Simulation summary

## Mn_3/SiO2(101) (α-cristobalite, 2.4 OSiMe3 nm⁻², 2.4 OH nm⁻²), putative global minimum, unreacted with the surface
rev-vdW-DF2 results
remark: the same calculation in r2SCAN+rVV10 missed its lab check; an atom lies within the surface; may include a change of the surface itself; includes the cost of raising sunken adatoms to the surface; rests on an intact structure that is metastable against reacting with the surface; its magnetic state differs between methods
island binding energy per atom with respect to well-separated adatoms (> 0 if bound): 0.68 eV
single-atom removal energy, referenced to an isolated adatom on the surface: 1.42 eV

## gaseous GeH2(NH2), name: amidodihydridogermanium
binary-encounter-Bethe (BEB) theory on Hartree-Fock orbitals with an ωB97M-V threshold results
remark: this method missed its lab check
maximum total electron-impact ionization cross section: 6.99 Å²

## Pd solute at a Σ27 [1-10](115) symmetric tilt GB in FCC Cu, solute concentration at the boundary of 1 atom/1.00 nm²
PBEsol results
remark: only its sign in r2SCAN was checked against measurements
change in Griffith work of interfacial separation per solute atom (Rice-Wang, negative if embrittling), solute at the energetically preferred site on either fracture surface: 0.11 eV

## hydroxylated wurtzite ZnO(0001) surface with a bridging OH density of 5.6 nm⁻², reaction O-InMe(dmp)* + H2O → O-In(OH)(dmp)* + CH4 (co-reactant's ligand exchange; following O-H* + InMe2(dmp) → O-InMe(dmp)* + CH4; the grafted In is bonded to one O and one OH of the surface; dmp = 3-dimethylaminopropyl), cell cross-section 1.08 nm² parallel to the surface
rev-vdW-DF2//r2SCAN+rVV10 results
remark: not checked against measurements; other bonds change too; the polar slab has an unscreened field; the reference surface relaxed to a lower form
E(separated products) − E(separated reactants): -0.58 eV
reaction energy from separated reactants to adsorbed products, before desorption: -0.57 eV
energy needed to release the adsorbed product into the gas phase: 0.00 eV

## C (space group Fd-3m), Co on C's site, net spin 2 μB at charge -1 and 3 μB at charge -2
r2SCAN results
generalised configuration coordinate offset ΔQ between the -1 and -2 charge states: 0.76 amu^½ Å
largest atom displacement on changing charge state, -1/-2: 0.09 Å

## inward migration of S at the (100) surface of ferromagnetic Ni, 1.8 S nm⁻², incorporation from the most stable surface site into the most stable subsurface site (2.15–4.3 Å deep)
RPBE + harmonic transition-state theory on rescaled rev-vdW-DF2 geometries and vibrations results
remark: not checked against measurements; rough, as the saddle is mainly a motion of other atoms; the saddle leads to a state with a displaced host atom
lg(k/s⁻¹) at 200 °C: -30.0
lg(k/s⁻¹) at 300 °C: -22.5
lg(k/s⁻¹) at 400 °C: -17.3

## free-standing 4-cation-layer (0001) slab of hexagonal P-3m1 La2O3, indexed on a 3.9 × 3.9 × 6.1 Å cell, 2×2 supercell, 1 O per face each replaced by 2 Cl, per 53 Å² cell
r2SCAN+rVV10 results
remark: not checked against measurements; the film left that phase as it relaxed, and what it became depends on the search; the k-mesh can miss a band edge
E_vac − E_VBM averaged over both surfaces: 6.70 eV
mean of the top- and bottom-surface EAs: 2.91 eV
calculated E_gap (counting any surface states): 3.80 eV

## diamond cubic Si, Ca at an interstitial site, charge 0, spin 1, about C3v symmetry, nucleus: Si with 4 Si at 2.35 to 2.36 Å, 5.99 Å from the atom with the most spin, mean of 3 alike
DD-PBE0 on HSE06 geometries results
remark: probably depends on the cell's size; rough, as it's sensitive to the k-mesh; the isotropic part lacks core polarization
²⁹Si a_iso: -12.4 MHz
axial spin-dipolar term b of the ²⁹Si A-tensor (A∥ = a_iso + 2b): -0.10 MHz

## OH/H-terminated AlN(10-10) (one OH on each surface Al, one H on each surface N), band of the Al-O stretch of OH bonded to Al (mixed with the bend of OH bonded to Al; 3 modes per cell) at the reacting site before the step O-H* + Hf(NMe2)4 → O-Hf(NMe2)3* + HNMe2, cell covering 0.9 square nanometres
r2SCAN+rVV10 results
lowest harmonic normal-mode frequency within the band: 760 1/cm
harmonic frequency ω of the band's highest-frequency mode: 787 1/cm

## HfSiO4 (space group I41/amd), La on Hf's site next to La on Hf's site, charge -1, spin 1/2, about C2h symmetry, nucleus: O with 1 Si at 1.61 Å and 2 La at 2.33 to 2.38 Å, with the most spin, mean of 2 alike
r2SCAN on HSE06 geometries results
spin density integrated over the atom's Voronoi cell: 0.210 electrons

## amorphous InGaZnO4, O atom (bonded to 2 Ga and 3 Zn; to 2 Ga and 2 Zn without the defect; 3.16 Å from the defect) at an O vacancy with one H 2.7 Å away (charge -1; as H on metal; the missing O was bonded to 1 In and 3 Zn; the metals nearest to the vacant site are In at 1.4 Å, Zn at 2.2 Å, Zn at 2.4 Å, Zn at 3.0 Å and In at 3.2 Å)
r2SCAN results
remark: not checked against measurements; a learned potential made the glass; metals trap two of the electrons, and in HSE06 such forms are almost never as stable as charge +1; includes a lasting rearrangement of the glass; without the cell's charged background, about 0.2 eV higher per unit of positive charge; with the core hole its sign may differ
O 1s XPS binding energy shift (initial-state approximation) referenced to the mean of all O sites in the defect-free film: 0.11 eV
initial-state O 1s core-level shift (CLS) from the same atom's binding energy in the pristine structure: 0.40 eV

## zinc-blende Si0.5Ge0.5 (space group F-43m), Ag at the Si position, ordered alloy, charge state 0, S = 1/2, approximately Cs symmetry
HSE06 results
remark: not the lowest state that a search found; not HSE06's ground state; may be spin-contaminated; sensitive to the k-mesh
total spin population on the Ag atoms: 0.14 electrons
total spin population on the Ge atoms: 0.60 electrons
total spin population on the Si atoms: 0.26 electrons